DFT results

| crystal | system | theory | remark | result |
|---|---|---|---|---|
| Ir(111) surface with a 1/4 ML (2×2) oxygen overlayer in fcc hollow sites | P atom (bonded to 3 Cl, and to Ir of the surface) of intact adsorbed PCl3, coverage 0.98 per nm² | RPBE ΔSCF on r²SCAN+rVV10 geometries | its lab check passed, but had no case like this; at best metastable, as a reacted form is lower | P 2p3/2 binding energy (referenced to the Fermi level, calibrated to one measured line) 132.22 eV |
| bare InP(110) | surface P atom (bonded to H and 3 In; 0.4 Å below the adsorbate-free surface's top heavy atom) beside the adsorbed product of the step H2O → OH* + H* (H2O dissociates at a bond to H), coverage 0.68 per nm² | PBEsol ΔSCF on r²SCAN+rVV10 geometries | its lab check passed, but had no case like this; the product may have lower forms | P 2p3/2 binding energy (referenced to the vacuum level of the adsorbate-free surface, calibrated to one measured line) 134.12 eV; ΔBE(P 2p3/2) vs. the substrate peak 0.61 eV |